| Compound | System | Functional | Remark | Projected weight of the highest-energy valence band state on layer 6 from the bottom [%] | Energy of the conduction band bottom at 0.56 of the Γ-to-K line with the top-side vacuum level set to zero [eV] | CBM weight on layer 1 from the bottom [%] | CBM weight on layer 2 from the bottom [%] | CBM weight on layer 3 from the bottom [%] | CBM weight on layer 4 from the bottom [%] |
|---|---|---|---|---|---|---|---|---|---|
| 6-layer MoSe2 slab with the stacking sequence AbA BcB AbA BcB AbA BcB | stacking listed bottom to top, anions in uppercase | HSE06 on r2SCAN+rVV10 geometries | not checked against measurements | 3 | -3.949 | 6 | 15 | 30 | 25 |